Ba2Pb2TaNb3O12 (space group I4mm) by r²SCAN => calculated bandgap energy 0.00 eV